Computed values

The etch step (*Si)2(*SiH)SnF + HF(g) → (*Si)2SnF2 + *SiH2 (HF breaking the Sn-Si dimer bond; Sn in place of the reacting Si atom) on H-terminated Si(100)-(2×1) (one H per dimer atom) (cell area 1.18 nm²) was studied in transition-state theory on HSE06-D3(BJ)//r²SCAN+rVV10 (remark: r2SCAN+rVV10 missed its lab check on barriers), where its log10 reaction rate (s⁻¹ per free site, from gas, 1 Torr, 25 °C) equals -11.0, its log10 reaction rate (s⁻¹ per free site, from gas, 1 Torr, 250 °C) equals -4.9, its log10 reaction rate (s⁻¹ per free site, from gas, 1 Torr, 600 °C) equals -1.6, its log10 of the elementary-step rate constant in s⁻¹ from the adsorbed state at T = 25 °C equals -9.7, its log10 of the elementary-step rate constant in s⁻¹ from the adsorbed state at T = 250 °C equals 0.0 and its log10 of the elementary-step rate constant in s⁻¹ from the adsorbed state at T = 600 °C equals 5.3.
Within transition-state theory on RPBE//r²SCAN+rVV10, the etch step (*O)2Si(OH)2 + H3PO4(g) → (*O)Si(OH)2(OPO(OH)2) + *OH (H3PO4 breaking the Si-O back bond) on hydroxylated α-quartz SiO₂(0001) (9.7 geminal silanols/nm²) (cell area 1.44 nm²) (remark: r2SCAN+rVV10 missed its lab check on barriers) is found to have a log10 reaction rate (s⁻¹ per free site, from gas, 1 Torr, 250 °C) of -20.8, a log10 reaction rate (s⁻¹ per free site, from gas, 1 Torr, 600 °C) of -12.8, a log10 of the elementary-step rate constant in s⁻¹ from the adsorbed state at T = 25 °C of -28.6, a log10 of the elementary-step rate constant in s⁻¹ from the adsorbed state at T = 250 °C of -11.5 and a log10 of the elementary-step rate constant in s⁻¹ from the adsorbed state at T = 600 °C of -2.4.